{"formula": "ZrSiGe2", "sg": "P3m1", "xc": "PET-MAD-S 1.6 (machine-learned potential)", "lowest optical phonon at the zone centre (negative if imaginary) [cm⁻¹]": -33.87}